crystal	system	functional	Al-O distance (breaking bond) [Å]	Al-O Mayer bond order (breaking bond)	H-O distance (breaking bond) [Å]	H-O Mayer bond order (breaking bond)	Al-O distance (forming bond) [Å]	Al-O Mayer bond order (forming bond)
transition state of the gas-phase protolysis Al(CH3CH(CH3)O)(CH3)2 + CH3CH2OH → Al(CH3CH2O)(CH3)2 + CH3CH(CH3)OH	singlet-state reaction	ωB97X-D3(BJ)	1.87	0.67	1.22	0.46	1.88	0.66